formula	symmetry	case	functional	remark	result
hexagonal YPdPb	P-62m, No. 189	-	BEEF-vdW	-	total magnetic moment per atom 0.0 μB/atom
Ta3N5	Cmcm	interstitial Mg	a hydrogen-like model (on r2SCAN's band mass)	a hydrogen-like estimate	donor ionisation energy (EC − ED) 0.00 eV; ionization energy of the deepest defect level, measured from the nearer band edge 0.01 eV